Formula  Space group  Case  Theory  Remark  Result
α-Zr  P63/mmc  -  DFT-PBEsol  -  (ρλ)_c 9.370 10⁻¹⁶ Ω m²
Hg₇Se₂Te₅  R3m  -  PET-MAD-S 1.6 (machine-learned potential)  -  bulk modulus B_0 40 GPa
ZrSn2S2Se4  P3m1  -  PET-OMat-S+D3(BJ) (machine-learned potential)  -  frequency of the lowest Γ-point optical mode (negative values denote imaginary frequencies) 20.57 cm⁻¹
NbTi3Sb2P2  P3m1  -  PET-OMat-S (machine-learned potential)  -  enthalpy of formation -0.81 eV/atom
MoIrSi  Imma  -  DFT-PBEsol  without LO-TO splitting  highest phonon wavenumber at q = 0 (without LO–TO splitting) 409 cm⁻¹
ZnNiP  P4/nmm  -  DFT-r2SCAN  -  calculated electronic band gap 0.00 eV
In₂Al₅P₃Sb₄  R3m  -  DFT-PBEsol  -  shear modulus (VRH average) 28.81 GPa; Young's modulus E in the Hill approximation 74.26 GPa; elastic stiffness constant C11 100.3 GPa; elastic stiffness constant C12 39.96 GPa; elastic stiffness constant C13 32.81 GPa; elastic stiffness constant C33 115.9 GPa
Cu3Au-type Ni₃In  -  uniaxial strain ε = +1% along [110]  DFT-r2SCAN  -  atomic volume 12.7 Å³ per atom
Ti₂CoS₃  P6₃22  -  DFT-r2SCAN  not the ground state; doubtful: the cell and its end members may not have kept one structure  ΔH_mix relative to TiS (P63/mmc) and CoS (P63/mmc) -59.67 meV atom⁻¹
TiPt₆Pd  P4/mmm  -2% biaxial strain parallel to (001)  MACE-MPA-0 (machine-learned potential)  without LO-TO splitting  highest phonon wavenumber at q = 0 (without LO–TO splitting) 201 cm⁻¹
SbAsO₄  I4₁/a  -  DFT (LDA)  doubtful: the cell is unstable against strain in DFT  elastic stiffness constant C44 38.11 GPa; Poisson's ratio (Hill) 0.383; polycrystalline longitudinal sound velocity 5.704 km s⁻¹; S-wave velocity of the polycrystalline material 2.488 km s⁻¹; Debye temperature Θ_D from the average sound velocity 365.8 K
β-CoGa  -  uniaxial strain ε = -1% along [001]  DFT-HSE06  -  calculated electronic band gap 0.00 eV
GaAl₂P₃  Imm2  uniaxial strain ε = +1% along [100]  DFT-PBEsol  -  static relative permittivity 11.3
TaMo₄  P1̄  -  BEEF-vdW  -  average DOS within approximately ±0.4 eV of the Fermi level 0.531 states/eV per atom
VMoNbS₆  Cm  +1% biaxial strain parallel to (001)  rVV10  -  atomic volume 18.9 Å³ per atom
InAl₂AsSb₂  P3m1  -  DFT (LDA)  -  atomic volume 28.0 Å³ per atom
ordered Mg₀.₇₅Zn₀.₂₅O  C2/m  -  optB88-vdW  -  atomic volume 9.6 Å³ per atom
Mg₄CuGa  I422  +1.5% biaxial strain parallel to (100)  DFT (LDA)  -  average DOS within approximately ±0.2 eV of the Fermi level 0.348 states/eV per atom; half-trace of the in-plane stress tensor (compression negative) 0.891 GPa
InPS₃Se  P1  uniaxial strain ε = -1.5% along [001]  GW (G0W0@HSE06)  -  calculated electronic band gap 3.73 eV
ScRhPtZn  F4̄3m  -  DFT (LDA)  -  enthalpy of formation -0.89 eV/atom
Na₂LaO₆I  R3̄  -2% biaxial strain parallel to (112̄0)  DFT-r2SCAN  -  atomic volume 13.5 Å³ per atom
AlScZr₂  Pmm2  -  SevenNet-l3i5 (machine-learned potential)  doubtful: it relaxed to a cell whose proportions differ from the given one's by over 8%  enthalpy of formation -0.22 eV/atom
K₂HgGeSe₄  I4̄2m  -  PET-OMAD-S (machine-learned potential)  -  enthalpy of formation -0.70 eV/atom
BeCd₂Zn₂Te₅  R3m  -  DFT-r2SCAN  -  density 5.555 g cm⁻³; average nearest-neighbor distance 2.642 Å; lattice constant a 4.373 Å; mean distance between the cadmium site and the 4 closest atoms 2.787 Å
BaCdSn₂Te₄  P2/m  -  DFT-PBEsol  -  shear modulus (VRH average) 15.81 GPa; Young's modulus E in the Hill approximation 42.13 GPa; Poisson's ratio (Hill) 0.333; polycrystalline longitudinal sound velocity 3.167 km s⁻¹; S-wave velocity of the polycrystalline material 1.586 km s⁻¹; Debye temperature Θ_D from the average sound velocity 165.2 K
zinc-blende manganese mononitride  -  -  DFT-PBEsol  -  atomic volume 9.3 Å³ per atom
Mn₄HgSeTe₄  I4̄  -  DFT-HSE06  not the ground state  atomic volume 31.9 Å³ per atom
Tl2AsPF8  C2  -  DFT-r2SCAN  -  average bond length from P to its 4 closest atoms 1.707 Å
chlorine monofluoride  P2₁/c  -  r2SCAN+D3(BJ)  -  frequency of the lowest Γ-point optical mode (negative values denote imaginary frequencies) 52.23 cm⁻¹
Sr₂ScSbO₆  I4/m  +0.8% biaxial strain parallel to (110)  DFT-r2SCAN  without LO-TO splitting  highest phonon wavenumber at q = 0 (without LO–TO splitting) 775 cm⁻¹
ScRhCoCd  Imm2  -  DFT-r2SCAN  -  average DOS within approximately ±0.4 eV of the Fermi level 0.741 states/eV per atom; electron spin polarization in an energy window around E_F -44.44 %; max. atomic spin moment m_s 1.496 μ_B
SrMg₂Lu  P4/mmm  -  DFT (LDA)  -  average DOS within approximately ±0.2 eV of the Fermi level 1.082 states/eV per atom